Formula & Space group & Theory & Remark & Polycrystalline shear modulus in the Voigt-Reuss-Hill approximation [GPa] & Mixing energy relative to Th and Y in the Fm3̄m structure [meV per atom] & Poisson's ratio (Voigt–Reuss–Hill average) & Polycrystalline longitudinal elastic wave velocity v_l [km s⁻¹] & Polycrystalline shear wave velocity [km s⁻¹] & Debye temperature from elastic wave velocities [K] \\
\hline
YTh & P4/mmm, #123 & r2SCAN & doubtful & 30.11 & 12.39 & 0.233 & 3.243 & 1.915 & 198.0 \\